* Ru (space group P6_3/mmc, no. 194), atomic Cl adsorbate on the (0001)-oriented surface, dense-packed B step with triangular microfacets, non-reconstructed (01-19) vicinal with an A-B-A-B step sequence and 10.5 Å mean step spacing, hcp-site Cl* at the step, bound to 1 Ru_edge and 2 Ru_terrace, one every 8.1 Å of step: DFT-PBEsol z − z(unrelaxed step edge) 1.82 Å, lateral position relative to the bulk-terminated step edge (lower-terrace side positive) -1.49 Å, closest Cl-Ru contact 2.42 Å